First-principles data

[BEEF-vdW] In5Ga2PSb6 in Cm, neutral Ga vacancy (site 1 of 2), 42-atom cell: largest spin moment on one atom = 0.101 μB
[HSE06] Ba2CoN2 in C2/m, (010) surface, 11.2 Å film (remark: doubtful: the cells may be in different spin or electronic states, so their differences needn't come from the stated change): largest spin moment on one atom = 2.052 μB